Computed values

Calculations on the S(P)–S(P) pair in zinc-blende gallium monophosphide [F-43m, no. 216] (charge +1, spin 1/2, about C2v symmetry, nucleus: P with 4 Ga at 2.32 to 2.36 Å, 6.0 Å from the atom with the most spin, mean of 2 alike) with DFT-HSE06 (remark: this charge is never the stable one; the isotropic part lacks core polarization) yield an isotropic ³¹P hyperfine coupling a of 59.0 MHz and an axial ³¹P hyperfine coupling b (A∥ = a + 2b) of 2.99 MHz. With r2SCAN on HSE06 geometries, we obtain for the point defect In(P) in zinc-blende indium monophosphide [F-43m, no. 216] (charge 0, spin 1, about C3v symmetry, nucleus: P with 4 In at 2.55 to 2.56 Å, 8.37 Å from the atom with the most spin, mean of 6 alike) (remark: the isotropic part lacks core polarization) an isotropic ³¹P hyperfine coupling a of 10.7 MHz and an axial ³¹P hyperfine coupling b (A∥ = a + 2b) of 3.45 MHz. Calculations on Mg on Ga's site next to P on N's site in wurtzite GaN [P63mc] (charge 0, spin 1/2, about C3v symmetry, nucleus: P with 3 Ga at 2.23 Å and 1 Mg at 2.49 Å, part of the defect and with the most spin) with DFT-HSE06 (remark: the isotropic part lacks core polarization) yield an isotropic ³¹P hyperfine coupling a of 156 MHz and an axial ³¹P hyperfine coupling b (A∥ = a + 2b) of 216 MHz. With DD-PBE0 on HSE06 geometries, we obtain for B on C's site next to P on Si's site in 4H-SiC [P63mc] (4H polytype, charge +1, spin 1/2, on the quasi-cubic site of C and the quasi-cubic site of Si, about C1 symmetry, nucleus: P with 3 C at 1.82 Å and 1 B at 1.87 Å, part of the defect, 1.87 Å from the atom with the most spin) (remark: the isotropic part lacks core polarization) an isotropic ³¹P hyperfine coupling a of -37.9 MHz and an axial ³¹P hyperfine coupling b (A∥ = a + 2b) of -1.19 MHz.